{"compound": "pristine surface of amorphous InGaZnO₄", "system": "surface Zn atom (bonded to 3 O, and to F of the adsorbate; 1.5 Å below the adsorbate-free surface's top heavy atom) beside intact adsorbed MoF6, θ = 0.86 nm⁻²", "method": "r²SCAN ΔSCF on r²SCAN+rVV10 geometries", "remark": "its lab check passed, but had no case like this; one small patch, and a learned potential made the glass; partly dissociated, with a bond stretched by over 18%; a bond of the surface opens", "binding energy offset of the zinc 2p3/2 photoemission peak from the substrate's own peak [eV]": 0.43, "ΔBE_initial(Zn 2p3/2) vs. substrate peak [eV]": 0.04, "final-state contribution to the Zn 2p3/2 core-level shift relative to the substrate peak [eV]": 0.39}